A Br atom (bonded to 2 In of the surface) of reacted HBr (split into Br (on In) and H (on O)) on clean In<sub>2</sub>O<sub>3</sub>(111) (bixbyite, space group Ia-3) (coverage 0.56 per nm²) was studied in r²SCAN ΔSCF on r²SCAN+rVV10 geometries (remark: not checked against measurements; other products may be lower), where its Br 3d5/2 XPS chemical shift referenced to the Br atom bonded to H in the free HBr molecule equals -3.33 eV, its Br 3d5/2 CLS in the initial-state approximation, relative to Br bonded to H in isolated HBr molecules equals -0.65 eV and its core-hole screening part of the Br 3d5/2 CLS relative to Br bonded to H in an isolated HBr molecule equals -2.68 eV.

A Br atom (bonded to Ga; one of 3 alike) of gaseous gallium tribromide (GaBr3) (isolated molecule) was studied in all-electron r²SCAN ΔSCF on r²SCAN+rVV10 geometries (remark: its lab check passed, but lacked some of these elements), where its Br 3d5/2 XPS chemical shift referenced to the Br atom bonded to H in the free HBr molecule equals -0.97 eV.

A Br atom (bonded to Si, and to Ru of the surface; one of 3 alike) of intact adsorbed SiBr4 on (2×2)-O_hcp/Ru(0001) at θ_O = 0.25 (coverage 0.99 per nm²) was studied in r²SCAN ΔSCF on r²SCAN+rVV10 geometries (remark: not checked against measurements; at best metastable, as a reacted form is lower), where its ΔBE(Br 3d5/2) vs. Br bonded to Si in SiBr<sub>4</sub>(g) (adsorbate-free surface work function Φ added) equals -2.04 eV, its Br 3d5/2 BE shift, initial-state part (adsorbate-free surface WF added, reference: Br bonded to Si in gas-phase SiBr<sub>4</sub>) equals 0.57 eV and its Br 3d5/2 BE shift due to final-state effects, referenced to Br bound to Si in SiBr<sub>4</sub> vapor (WF of the adsorbate-free surface added to the BE) equals -2.61 eV.

A Br atom (bonded to H, and to 2 W of the surface) of intact adsorbed HBr on adsorbate-free W(110) (coverage 0.88 per nm²) was studied in r²SCAN ΔSCF on r²SCAN+rVV10 geometries (remark: not checked against measurements; at best metastable, as a reacted form is lower), where its ΔBE(Br 3d5/2) vs. Br bonded to H in HBr(g) (adsorbate-free surface work function Φ added) equals -1.42 eV, its Br 3d5/2 BE shift, initial-state part (adsorbate-free surface WF added, reference: Br bonded to H in gas-phase HBr) equals 2.58 eV and its Br 3d5/2 BE shift due to final-state effects, referenced to Br bound to H in HBr vapor (WF of the adsorbate-free surface added to the BE) equals -4.00 eV.